[r²SCAN] Cs2CrClBr5 (I4mm), -1.2% isotropic strain within the (001) plane: magnetic moment = 0.23 μB/atom